Computed values

clean α-Al₂O₃(0001) slab, surface O atom (bonded to 3 Al, and to Al of the adsorbate; 0.1 Å below the adsorbate-free surface's top heavy atom; one of 3 alike) beside intact adsorbed AlCl3, adsorbed at a surface density of 0.73 × 10¹⁴ per cm² | r2SCAN ΔSCF on r2SCAN+rVV10 geometries (remark: its lab check passed, but had no case like this) | oxygen 1s ionisation energy referred to the adsorbate-free surface's vacuum level after calibration against a single measured line 536.53 eV | ΔBE(O 1s) vs. the substrate peak 1.19 eV | O 1s BE shift from the substrate line (initial-state part only) 0.95 eV | final-state contribution to the O 1s core-level shift relative to the substrate peak 0.24 eV